DFT results

* monoclinic Ta₂WNb₂MoC₃N₃ (Cm): r2SCAN average distance from Nb to its 6 nearest neighbors 2.215 Å, average distance from Mo to its 6 nearest neighbors 2.197 Å
* monoclinic Hf₂Nb₃CN₄ (Cm): PBEsol average distance from Nb to its 6 nearest neighbors 2.229 Å
* Ta3Nb3AsP5 (Cm): PBEsol average distance from Nb to its 6 nearest neighbors 2.536 Å
* Nb2VSnO8 (Imm2): r2SCAN average distance from Nb to its 6 nearest neighbors 2.009 Å